[r2SCAN ΔSCF on r2SCAN+rVV10 geometries] amorphous HfO2 with 6.7 OH groups/nm², C atom (in C8H24N4Ta; bonded to 3 H and N; one of 8 alike) of the adsorbed product of the step O-H* + Ta(NMe2)5 → O-Ta(NMe2)4* + HNMe2, coverage 0.84 per nm² (remark: not checked against measurements; one small patch, and a learned potential made the glass; the product may have lower forms): shift of the C 1s binding energy relative to C bonded to 3 H and N in gaseous Ta(NMe2)5 = -0.26 eV, initial-state part of the C 1s shift (relative to C bonded to 3 H and N in gaseous Ta(NMe2)5) = 0.52 eV, final-state (screening) part of the C 1s shift (relative to C bonded to 3 H and N in gaseous Ta(NMe2)5) = -0.78 eV
[HSE06 ΔSCF on r2SCAN+rVV10 geometries] hydroxylated h-La2O3(0001) with 10.0 OH nm⁻², C atom (bonded to H and 2 O, and to O of the surface) of intact adsorbed HCOOH, coverage 0.83 per nm² (remark: not checked against measurements; one of several forms of this termination; the surface is metastable, as it has a lower form; at best metastable, as a reacted form is lower; a bond of the surface opens; a little less sure, as it converged slowly): ΔBE(C 1s) vs. C bonded to H and 2 O in HCOOH(g) = -3.03 eV
[r2SCAN ΔSCF] 4H-SiC [P63mc], F on C's site next to Ga on Si's site, 4H polytype, charge +2, on the Si site with 4 C at 1.89 to 1.90 Å and the C site with 4 Si at 1.89 Å, atom: C with 3 Si at 1.85 to 1.88 Å and 1 Ga at 1.93 Å, 1.9 Å from the defect (remark: such values missed their lab check): ΔEB(C 1s) relative to the same site in the perfect lattice = 0.45 eV, ΔEB(C 1s) relative to the perfect-crystal C site average = 0.47 eV, initial-state contribution to the C 1s core-level shift relative to the same site in the perfect crystal = 0.53 eV, core-hole screening component of the carbon 1s XPS chemical shift vs. the same crystallographic site in the defect-free crystal = -0.08 eV
[r2SCAN ΔSCF on r2SCAN+rVV10 geometries] bare Mo(110) slab, C atom (bonded to 3 H and N; one of 6 alike) of intact adsorbed Al(NMe2)3, coverage 0.89 per nm² (remark: not checked against measurements): core-level C 1s binding-energy shift (relative to C bonded to 3 H and N in gaseous Al(NMe2)3, after adding the adsorbate-free surface's work function) = -0.73 eV, initial-state part of the C 1s shift (relative to C bonded to 3 H and N in gaseous Al(NMe2)3, after adding the adsorbate-free surface's work function) = 1.61 eV, final-state (screening) part of the C 1s shift (relative to C bonded to 3 H and N in gaseous Al(NMe2)3, after adding the adsorbate-free surface's work function) = -2.34 eV